{"compound": "monoclinic HfO2", "space_group": "P21/c", "system": "Si_{Hf}–N_{i}", "method": "r2SCAN", "remark": "the host may rearrange around Si_Hf–N_i(-3)", "transition level ε(−1/−3) measured from the VBM [eV]": 2.79}
{"compound": "tetragonal YOF", "system": "V_{O}^{×} center, O-rich chemical potentials", "method": "r2SCAN", "formation energy before geometry optimization [eV]": 7.11, "change in total magnetic moment [μB]": 0.0}
{"compound": "V2SiO5", "space_group": "Fddd", "system": "v_{V}^{×} center, V-rich chemical potentials", "method": "r²SCAN+U", "ΔE_f [eV]": 4.98}
{"compound": "Al2S3", "space_group": "I41/amd", "system": "Al on S's site, site 16h at 0 0.02 0.41, in the growth that favours it most", "method": "r²SCAN with HSE06 band edges", "remark": "further charges may be stable", "formation energy at the VBM for charge state +3 [eV]": -2.24, "formation energy at the VBM for charge state +2 [eV]": -0.71, "formation energy at the VBM for charge state +1 [eV]": 0.78, "formation energy at the VBM for charge state -1 [eV]": 5.78, "formation energy at the VBM for charge state -2 [eV]": 8.83, "formation energy at the VBM for charge state -3 [eV]": 11.85}
{"compound": "CuAu-ordered GaInP2", "space_group": "P-4m2", "system": "P_{i} center", "method": "r²SCAN with HSE06 band edges", "number of unpaired electrons in the +1 charge state": 0.00, "number of unpaired electrons in the 0 charge state": 1, "number of unpaired electrons in the -1 charge state": 0.00}
{"compound": "AlCuGeS4", "space_group": "I-4", "system": "V_{Ge} center", "method": "r²SCAN with HSE06 band edges", "remark": "further charges may be stable", "transition level ε(−2/−3) measured from the VBM [eV]": 2.73, "transition level ε(−2/−3) measured down from the CBM [eV]": 0.24}
{"compound": "(100)-oriented IrSc2O6 surface", "space_group": "P42/mnm", "system": "O-terminated, with 2 O beneath", "method": "r2SCAN", "calculated surface band gap [eV]": 0.34}
{"compound": "AuPt", "space_group": "P-3m1", "system": "V_{Au}^{×} center, Au-rich chemical potentials", "method": "r2SCAN", "ΔE_f [eV]": 0.47}
{"compound": "Ag2CdSiSe2S2", "space_group": "C2", "system": "(110) surface, ending in half a plane of Cd over S, from the bulk band edges", "method": "r2SCAN", "conduction band minimum below the vacuum level [eV]": 4.45}
{"compound": "Ni0.5Co0.5Al", "space_group": "Pm-3m", "system": "randomly substituted solid solution", "method": "r2SCAN", "E_f [eV per atom]": -0.59}
{"compound": "Mg2HgTe3", "space_group": "Cc", "system": "(010) surface, ending in MgHgTe2 over Mg2Te2", "method": "r²SCAN+rVV10", "directionally averaged tensile surface stress [N/m]": 0.2}
{"compound": "1T-ZrS2", "space_group": "P-3m1", "system": "Nb_{Zr} center", "method": "HSE06", "transition level ε(+1/0) measured from the VBM [eV]": 1.02, "transition level ε(+1/0) measured down from the CBM [eV]": 0.70, "transition level ε(0/−1) measured from the VBM [eV]": 1.47, "transition level ε(0/−1) measured down from the CBM [eV]": 0.25}
{"compound": "(11-20)-oriented VAlLa3S7 surface", "space_group": "P63", "system": "La-terminated, with LaS2 beneath", "method": "r2SCAN", "surface energy σ [J/m^2]": 0.81}
{"compound": "BaMg2Sb2", "space_group": "P-3m1", "system": "Sb vacancy", "method": "r²SCAN+rVV10 with HSE06 band edges", "remark": "further charges may be stable", "transition level ε(+2/+1) measured from the VBM [eV]": 0.18, "transition level ε(+2/+1) measured down from the CBM [eV]": 1.18, "transition level ε(+1/0) measured from the VBM [eV]": 1.34, "transition level ε(+1/0) measured down from the CBM [eV]": 0.02}
{"compound": "(10-10)-oriented InPt2La surface", "space_group": "P63/mmc", "system": "LaPt2-terminated, with LaPt2 beneath", "method": "r2SCAN", "vacuum work function [eV]": 3.29}
{"compound": "BeNa2SiO4", "space_group": "P21/c", "system": "N_{O} center, site multiplicity 4, Wyckoff letter e, coordinates 0.44 0.17 0.93", "method": "r²SCAN with HSE06 band edges", "remark": "further charges may be stable", "zero-phonon line (ZPL) for electron capture at q = 0 [eV]": 3.42, "reorganization energy for electron capture by the q = 0 defect [eV]": 1.34, "mean energy of the phonons coupled to electron capture by a center of charge 0 [meV]": 97, "S (Huang–Rhys, lower bound) for e⁻ capture at q = 0": 13.8, "classical CC-diagram barrier to nonradiative electron trapping by a defect of charge 0 [eV]": 0.81, "free-to-bound emission peak (radiative electron capture, initial q = 0) [eV]": 2.08}